Calculated properties

hybrid DFT (HSE06) run on HfSiO₄ (I4₁/amd), Y-H pair (Y_Hf–Hᵢ), in its lowest form at each charge (remark: not checked against measurements) finished: trace of the relaxation volume tensor for q = +1, EF at the VBM = 10.5 Å³, relaxation volume (charge state +1, electron reservoir at the CBM) = 14.5 Å³